Simulation summary

crystal	space group	case	theory	orientationally averaged effective hole mass (harmonic average) [mₑ]	strain energy E_s [meV atom⁻¹]	average in-plane normal stress (+ tensile, − compressive) [GPa]
Ga7AlS8	P3m1	-1% biaxial strain in the (0001) plane	r²SCAN+D3(BJ)	0.628	2.077	-1.571